First-principles data

Within r²SCAN, a (012) slab of calcium magnesium platinum oxide (Ca18Mg5PtO24) [P-1] is found to have an E_surf of 0.80 J m⁻².